VS2, 2D form, lattice parameters set to NbS2 values by DFT (PBEsol) → work function 6.07 eV
MoTaS2Te2, sheet by DFT (PBE) → work function 4.46 eV
NbTe2, 2D form by DFT (PBEsol) → work function 5.06 eV
WTiSe3Te, 2D form, -1.5% in-plane biaxial strain by DFT (PBE) (remark: doubtful) → work function 5.39 eV
ReSSe, 2D form by DFT (PBEsol) → work function 4.44 eV
FeI2, 2D form, -2.4% in-plane biaxial strain by RPBE → work function 4.70 eV
LiF2, 2D form by BLYP → work function 9.70 eV
Ni2PClBr2, 2D form, in-plane uniaxial ε = -3%, ⊥ shortest lattice translation by RPBE (remark: doubtful) → work function 5.62 eV
SnSeTe, 2D form, lattice parameters set to MoSeTe values by DFT (r2SCAN) (remark: doubtful) → work function 5.43 eV
MoVS4, 2D form by DFT (PBEsol) → work function 5.97 eV
ordered ReS1.5Se0.5, 2D form by rSCAN (remark: doubtful) → work function 4.93 eV
WVS4, 2D form, -3% in-plane biaxial strain by DFT (PBEsol) → work function 5.83 eV